Calculated properties

| Formula | Symmetry | Functional | Theoretical band gap [eV] |
|---|---|---|---|
| SnTe3O8 | Ia-3 | r2SCAN | 3.84 |